* Cu₃Mn₃O₈ (R3̄m): r2SCAN meta-GGA formation enthalpy -1.51 eV atom⁻¹
* ilmenite-type ZnSiO3 (R-3): HSE06 hybrid DFT formation enthalpy -2.26 eV atom⁻¹ [experimental value: ZnSiO3 (phase not stated): formation enthalpy = -1260 kJ/mol (298 K)]
* BaNiO₂ (Cmcm): r2SCAN meta-GGA mass per unit volume 6.04 g/cm3, E_compound − E_competing phases -80 meV atom⁻¹, cohesive energy per atom 5.16 eV atom⁻¹
* CrNbO₄ (Cmmm): r2SCAN+U formation enthalpy -2.73 eV atom⁻¹